1. triclinic SrGe2O5 in P-1: r²SCAN elastic constant (C44) 47.4 GPa, elastic constant (C55) 67.4 GPa, elastic constant (C66) 87.5 GPa, elastic constant (C14) -16.8 GPa, elastic constant (C15) 32.3 GPa, elastic constant (C16) -36.2 GPa
2. Cs2NaRh3F12 in R-3m: r²SCAN shifted to the HSE06 gap refractive index at 589 nm (across c) 1.74, refractive index at 589 nm (along c) 1.66